Calculated properties

Within PBEsol, a C2NbTi(110) slab (space group P4/mmm) (d_slab = 6.6 Å) is found to have a surface energy of 1.70 J/m².
Within PBEsol, a Mo3Si4Tb2(010) slab (space group P21/c) (d_slab = 6.8 Å) is found to have a surface energy of 2.29 J/m².
Within PBEsol+DMFT, substitutional Ni on the Pt site (site 4 of 4) in AuPt9V2 (space group P4/mmm) (1 out of 18) is found to have a largest lasting moment of a d shell in the paramagnet of 0.728 μB and a largest instantaneous moment of a d shell of 1.966 μB.
Within r2SCAN+rVV10, BiSbSc2Te6 (space group Pm) is found to have a hole mass (harmonic mean over directions) of 0.722 m_e.